Calculated properties

Q: What does r²SCAN give for InZn3Ag4Sr2 in P-4m2?
A: The number of electrons in occupied 4d states per Ag atom is 9.9, the occupied Ag 4d band center relative to the Fermi level is -5.15 eV, the number of electrons in occupied 3d states per Zn atom is 10, the occupied Zn 3d band center relative to the Fermi level is -7.51 eV, the number of electrons in occupied 5s states per In atom is 1.6 and the occupied In 5s band center relative to the Fermi level is -5.46 eV.

Task: estimate the r²SCAN result for TlBa2ReN4 in P21/m.
Answer: number of electrons in occupied 6s states per Tl atom 1.7, occupied Tl 6s band centre relative to the VBM -4.45 eV, number of electrons in occupied 6p states per Tl atom 1.0, occupied Tl 6p band centre relative to the VBM -2.33 eV, number of electrons in occupied 5p states per Ba atom 5.9 and occupied Ba 5p band centre relative to the VBM -11.95 eV

Task: estimate the r²SCAN result for Bi2Pd3Ca2 in C2/m.
Answer: average Bader charge of Ca 1.40 e, average Bader charge of Pd -0.68 e and average Bader charge of Bi -0.37 e

Q: What does r²SCAN give for TlAu2Cs2 in C2/c?
A: The mean Cs Bader volume is 38.1 Å^3, the mean Au Bader volume is 35.0 Å^3 and the mean Tl Bader volume is 36.1 Å^3.

Q: What does r2SCAN+rVV10 shifted to the HSE06 gap give for AuAt in C2/m?
A: The calculated blueshift of the absorption onset from the bandgap is 0.58 eV, the direct absorption onset at α = 10 μm⁻¹ is 2.53 eV, the direct contribution to the absorption coefficient at 589 nm is 3.7 per μm and the maximum theoretical PV efficiency for a 0.5-micrometer-thick absorber (direct absorption only) is 17.3 %.

Q: What does r2SCAN+rVV10 give for Pu2PaTl3Se6 in C2/m?
A: The formation energy from the elements is -1.33 eV per atom.

Task: estimate the r²SCAN result for Al4CuNi5 in P4/mmm.
Answer: imaginary dielectric function ε2 (interband only) at 0.5 eV 43, imaginary dielectric function ε2 (interband only) at 0.75 eV 23, imaginary dielectric function ε2 (interband only) at 1 eV 22, imaginary dielectric function ε2 (interband only) at 1.25 eV 19, imaginary dielectric function ε2 (interband only) at 1.5 eV 16 and imaginary dielectric function ε2 (interband only) at 2 eV 10

Q: What does r2SCAN+U give for CrMnYO5 in P2_1/c?
A: The number of electrons in occupied 4d states per Y atom is 1.1, the occupied Y 4d band centre relative to the VBM is -3.92 eV, the number of electrons in occupied 3d states per Mn atom is 4.9, the occupied Mn 3d band centre relative to the VBM is -3.95 eV, the number of electrons in occupied 3d states per Cr atom is 4.0 and the occupied Cr 3d band centre relative to the VBM is -3.24 eV.